DFT results

crystal  space group  system  functional  remark  result
VSn2PtTe8  P-3m1  -  r2SCAN+rVV10  -  E_form -0.27 eV atom⁻¹
In4Al2P3As3  P3m1  on the lattice of In4Ga2P3As3  r2SCAN  -  elastic stiffness coefficient c33 134.8 GPa; elastic stiffness coefficient c44 30.61 GPa; Poisson's ratio ν_H in the Hill approximation 0.279; isotropic aggregate V_P 5.035 km/s; transverse sound velocity v_t of the polycrystalline aggregate 2.790 km/s; θ_D from the mean sound velocity 315.6 K
monoclinic Cd4SnSiO8  P2/m  at 4.5 GPa  HSE06@PBE  -  calculated bandgap 2.34 eV
orthorhombic Pt5Ni3  Cmmm  spins alternating (100) planes  r2SCAN  doubtful: it includes the strain energy of another functional's geometry  total energy minus that of the run with ferromagnetic starting moments 90.29 meV per Ni atom